Simulation summary

| Compound | Space group | Case | Theory | Remark | Calculated band gap [eV] | experiment |
|---|---|---|---|---|---|---|
| Br2H6SSe | R3m | (0001) biaxial strain, ε = -1% | HSE06+D3 | - | 5.43 | - |
| AlCaIrTi | P4/nmm | - | HSE12s | - | 0.00 | - |
| RbYbSe2 | R-3m | +1% biaxial strain in the (0001) plane, other dimensions held | CAM-B3LYP | 4f levels left out | 5.73 | - |
| elemental chlorine | I4/m | - | PBEsol+D3(BJ) | - | 1.68 | - |
| HfFe2Al | Fm-3m | - | LDA | - | 0.00 | - |
| Ga4MnNi5 | P4/mmm | at 20 GPa | r2SCAN | - | 0.00 | - |
| montroydite (mercury oxide) | Pnma | uniaxial [100] strain of +0.75% | HSE06@PBE | - | 2.12 | unstrained HgO (Pnma): band gap = 2.2 eV |
| Li2Ge2Te3 | C2/m | - | PBEsol | - | 0.67 | - |
| silver(I) dicyanamide | Cmcm | - | TPSSh | - | 3.81 | - |
| Cu2ScTe4Y | P2/m | - | evGW@r2SCAN | - | 1.10 | - |
| ordered Zr0.75Ti0.25O2 | I-42m | (001) biaxial strain, ε = +0.8% | HSE06 | - | 5.13 | - |
| BaH4Ti | R-3m | - | HSE06 | - | 0.00 | - |
| As6Ga4In3Sb | Cm | - | HSE06 | - | 0.30 | - |
| F6TlU | R-3 | - | HSEsol | - | 4.17 | - |
| InSnO3 | P-31m | - | DD-r2SCANH | - | 2.94 | - |
| MgZrNi2 | P4/mmm | P4/mmm order with 67% unlike pairs | PBEsol | - | 0.00 | - |
| Hg2OSeTl4 | P2/m | - | HSE06 | - | 0.00 | - |
| AuCu2GeTe4 | Aem2 | - | HSE06 | - | 0.00 | - |
| ordered CuCdS0.5Se1.5 | Cmmm | - | HSE06 | - | 0.00 | - |
| Y2Ag2MgGa2 | P-1 | C2/m order | HSE06 | - | 0.00 | - |
| Na5PO4Te | P4/nmm | - | HSE06 | - | 3.65 | - |
| Mo4Se8Te2Ti | P3m1 | - | LAK | - | 0.00 | - |
| Al6SSe5 | P3m1 | at 1 GPa | PBEsol+D3(BJ) | - | 1.07 | - |
| stannite Cu2HgSiTe4 | - | at 3 GPa | r2SCAN0 | doubtful: the k-points may have missed a band edge, or a crossing of bands | 1.76 | - |
| CoMnSnZr | F-43m | - | r2SCAN+SOC | doubtful: the gap is so narrow that the bands may be crossed or inverted | 0.13 | - |
| Cu2Mg3Pt3 | Immm | - | PBEsol | - | 0.00 | - |
| Sc3Ni2Zn | P4/mmm | - | HSE06 | - | 0.00 | - |
| Cu2Pd5Sb | I4/mmm | - | HSE06 | - | 0.00 | - |
| Sr2TiIrO6 | C2/m | on the lattice of Sr2HfIrO6 | HSE06 | - | 0.00 | - |
| In4AlAs5 | Cm | +1.5% biaxial strain in the (100) plane | HSE06 | - | 0.63 | - |
| Al15La3O37Ti5 | Cc | - | HSE06 | - | 3.20 | - |
| In3GaTeSe2S | Cm | Cm order with 50% unlike pairs | r2SCAN+D3(BJ) | - | 0.92 | - |